Calculated properties

Crystal	Symmetry	Theory	Result
strontium indium bismuth phosphide Sr2In2Bi2P	No. 12	r2SCAN+rVV10	density of states at the Fermi energy 0.27 per eV per atom
Ba4 S1 Te3	No. 13	r2SCAN+rVV10	electron effective mass along a direction 4° from [101] 0.39 m0; electron effective mass along [010] 0.40 m0; electron effective mass along a direction 4° from [10−1] 0.43 m0
Cu2F3	Imm2	r2SCAN meta-GGA	enthalpy of formation -1.51 eV/atom
rubidium lithium uranium bromide RbLiUBr6	No. 163	r2SCAN+U	electron effective mass in the ab plane 18 m0
AgIrF5	C2/c	r2SCAN meta-GGA	K/μ 2.33; longitudinal elastic wave velocity (v_l) 2.87 km s⁻¹; v_t 1.50 km s⁻¹; average sound speed v_avg 1.68 km s⁻¹; T_D 199 K; κ_min 0.52 W/m-K
delafossite AuAlO2	No. 166	r2SCAN meta-GGA	gold 5d occupation number per atom 9.6; occupied Au 5d band center relative to the valence band maximum -3.71 eV; aluminum 3p occupation number per atom 0.7; occupied Al 3p band center relative to the valence band maximum -6.25 eV; oxygen 2p occupation number per atom 5.1; occupied O 2p band center relative to the valence band maximum -5.37 eV
FeNi6Pt intermetallic	No. 187	HSE06 hybrid DFT	theoretical band-gap energy 0.00 eV
C14H10N4	No. 14	HSE06 hybrid DFT	theoretical band-gap energy 5.12 eV
Ba1 Hg1 Se4 Si1	No. 40	r2SCAN+rVV10	V_zz(Ba) 5.45 ×10²¹ V/m²; asymmetry parameter η of the Ba EFG tensor 0.75; Ba quadrupolar coupling magnitude 31.1 MHz; maximum barium nuclear quadrupole resonance (NQR) frequency 17.0 MHz; V_zz(Si) -0.96 ×10²¹ V/m²; asymmetry parameter η of the Si EFG tensor 0.70
Sr3LaRh8 intermetallic	No. 160	r2SCAN meta-GGA	plasma frequency 4.12 eV; root-mean-square Fermi velocity 3.43 ×10⁵ m/s; ρ_0 × λ 11.2 ×10⁻¹⁶ Ω m²; smallest principal plasma frequency 3.95 eV; largest principal value of ω_p 4.20 eV; electrical resistivity times electron mean free path (ρ·λ) for transport along the best axis 10.7 ×10⁻¹⁶ Ω m²
lithium copper niobium oxide Li3CuNb4O12	No. 1	r2SCAN meta-GGA	shortest Nb–O distance 1.86 Å; shortest Cu–O distance 1.97 Å; shortest Li–O distance 2.02 Å
rubidium barium chromium oxide Rb2BaCr2O8	No. 166	r2SCAN meta-GGA	oxygen 2p occupation number per atom 4.8; occupied O 2p band center relative to the valence band maximum -1.68 eV